First-principles data

SevenNet-0 (machine-learned potential) run on NiZrF6 in R-3m, on the lattice of PdZrF6 (remark: doubtful: it relaxed to a cell whose proportions differ from the given one's by over 8%) finished: lowest zone-center optical phonon frequency (negative if imaginary) = -93.92 cm^-1
PET-OMat-S+D3(BJ) (machine-learned potential) run on Mg6SeS5 in P-62m finished: cell volume per atom = 17.7 Å³/atom
BEEF-vdW run on CsAuZnTeSe in C2/m finished: electron effective mass = 0.28 m_0
HSE06 hybrid DFT run on TaNb2Mo3Al2 in C2 finished: electronic DOS in a window of about ±0.2 eV centered on the Fermi energy = 0.715 states/eV per atom
HSE06 hybrid DFT run on Nb2AlC in Cm finished: cell volume per atom = 14.4 Å³/atom
r²SCAN+SOC run on TiMoAl4 in Amm2 finished: electronic DOS in a window of about ±0.2 eV centered on the Fermi energy = 0.573 states/eV per atom
r²SCAN+rVV10 run on Co2Ag3 in R-3m finished: cell volume per atom = 14.7 Å³/atom
GGA-PBEsol run on tetragonal BaNi2As2 finished: out-of-plane (c-axis) ρλ product = 22.53 10⁻¹⁶ Ω m²
GGA-PBEsol run on MgCd5S3Se3 in P3m1 finished: ΔE_f = -0.72 eV atom⁻¹
GGA-PBEsol run on stannite-type Cu2CdSnSe4 (remark: without LO-TO splitting) finished: ω_max(Γ) = 225 cm^-1
r2SCAN meta-GGA run on Mg5TeSe4 in Immm (remark: doubtful) finished: electron effective mass = 0.30 m_0
PET-MAD-S 1.6 (machine-learned potential) run on La2AgAu in Amm2 finished: lowest zone-center optical phonon frequency (negative if imaginary) = 63.98 cm^-1
PET-MAD-S 1.6 (machine-learned potential) run on Ba3NF3 in Pm-3m finished: Voigt–Reuss–Hill shear modulus = 27.51 GPa, VRH Young's modulus = 70.22 GPa, elastic stiffness constant C11 = 104.9 GPa, elastic stiffness constant C12 = 25.93 GPa, elastic stiffness constant C44 = 21.53 GPa, Poisson's ratio (Voigt–Reuss–Hill average) = 0.276
SevenNet-l3i5 (machine-learned potential) run on CaPbC4N4S4 in C2 finished: lowest zone-center optical phonon frequency (negative if imaginary) = 36.72 cm^-1
optB88-vdW run on B2 NiAl, +6.75% shear strain between [001] and [110] finished: lowest zone-center optical phonon frequency (negative if imaginary) = 234.2 cm^-1
r²SCAN+rVV10 run on Cd3Zn3Te5Se in Cm finished: cell volume per atom = 29.6 Å³/atom